First-principles data

Crystal  System  Method  Remark  Minimum Ta-Ta distance across the vacant site [Å]
an N vacancy in a stack of amorphous HfO2 between TaN(001) electrodes with 4.8 more O per nm²  in the electrode's outer plane at interface 1, at a site bonded to 1 Hf + 5 Ta, 8.0×10¹³ per cm²  r2SCAN  one site in one model  2.84